When a (110) slab of TiHfN2 in P4/mmm (thickness t = 4.3 Å) is calculated with DFT-r2SCAN, the vacuum work function is 2.64 eV. We ran LAK on W3NbSe8 in Pmm2 (remark: doubtful: it includes the strain energy of another functional's geometry) and found that its ΔE_f is -0.58 eV/atom.